DFT results

- TaNbWC₂ (P2/m, no. 10): r²SCAN longitudinal wave velocity of the polycrystalline aggregate 6.142 km/s, transverse acoustic velocity vT in polycrystalline form 3.318 km/s, Debye temperature (elastic) 476.8 K
- Tl2In3Br3I2 (C2/m): GGA-PBEsol longitudinal wave velocity of the polycrystalline aggregate 2.038 km/s, transverse acoustic velocity vT in polycrystalline form 0.971 km/s, Debye temperature (elastic) 97.84 K
- KScTeSe (P1, no. 1): HSE06 longitudinal wave velocity of the polycrystalline aggregate 4.029 km/s, transverse acoustic velocity vT in polycrystalline form 2.356 km/s, Debye temperature (elastic) 252.0 K
- Nb4VW3Al4 (P2/m): GGA-PBEsol longitudinal wave velocity of the polycrystalline aggregate 5.787 km/s, transverse acoustic velocity vT in polycrystalline form 3.073 km/s, Debye temperature (elastic) 405.6 K
- Ti₆AuPd (Pm3̄, no. 200): EAM (force field) longitudinal wave velocity of the polycrystalline aggregate 4.420 km/s, transverse acoustic velocity vT in polycrystalline form 1.600 km/s, Debye temperature (elastic) 206.5 K
- Hf3Ta5V4 (I4mm): GGA-PBEsol longitudinal wave velocity of the polycrystalline aggregate 4.144 km/s, transverse acoustic velocity vT in polycrystalline form 1.917 km/s, Debye temperature (elastic) 249.6 K
- Ti₂Ni₃ (C2/m, no. 12): GGA-PBEsol longitudinal wave velocity of the polycrystalline aggregate 5.918 km/s, transverse acoustic velocity vT in polycrystalline form 2.770 km/s, Debye temperature (elastic) 401.8 K
- Ta2CrMn2Re (C2/m): GGA-PBEsol longitudinal wave velocity of the polycrystalline aggregate 5.186 km/s, transverse acoustic velocity vT in polycrystalline form 2.512 km/s, Debye temperature (elastic) 350.3 K
- Cs₄Ag₂TaNbSe₈ (F222, no. 22): GGA-PBEsol longitudinal wave velocity of the polycrystalline aggregate 2.251 km/s, transverse acoustic velocity vT in polycrystalline form 1.212 km/s, Debye temperature (elastic) 124.3 K
- Zr₂MoPt (Fm3̄m, no. 225): SevenNet-l3i5 (machine-learned potential) longitudinal wave velocity of the polycrystalline aggregate 4.660 km/s, transverse acoustic velocity vT in polycrystalline form 1.783 km/s, Debye temperature (elastic) 227.6 K
- Eu2PdPtGe6 (Amm2): GGA-PBEsol longitudinal wave velocity of the polycrystalline aggregate 3.951 km/s, transverse acoustic velocity vT in polycrystalline form 1.946 km/s, Debye temperature (elastic) 241.3 K
- Sc₆SnSi₂Te₃ (C2/m, no. 12): GGA-PBEsol (remark: doubtful: it relaxed to a cell whose proportions differ from the given one's by over 8%) longitudinal wave velocity of the polycrystalline aggregate 4.895 km/s, transverse acoustic velocity vT in polycrystalline form 2.710 km/s, Debye temperature (elastic) 316.1 K
- Ru₂PtAl₃ (Cmmm, no. 65): GGA-PBEsol longitudinal wave velocity of the polycrystalline aggregate 6.212 km/s, transverse acoustic velocity vT in polycrystalline form 3.516 km/s, Debye temperature (elastic) 490.2 K
- Cs₄Ba₃SrBi₄ (I4̄2m, no. 121): GGA-PBEsol longitudinal wave velocity of the polycrystalline aggregate 1.962 km/s, transverse acoustic velocity vT in polycrystalline form 1.032 km/s, Debye temperature (elastic) 92.23 K
- CoAl2 (Fm-3m): SevenNet-l3i5 (machine-learned potential) longitudinal wave velocity of the polycrystalline aggregate 5.857 km/s, transverse acoustic velocity vT in polycrystalline form 2.686 km/s, Debye temperature (elastic) 367.3 K
- HfV₂PtS₈ (C2/m, no. 12): GGA-PBEsol longitudinal wave velocity of the polycrystalline aggregate 3.894 km/s, transverse acoustic velocity vT in polycrystalline form 2.196 km/s, Debye temperature (elastic) 273.8 K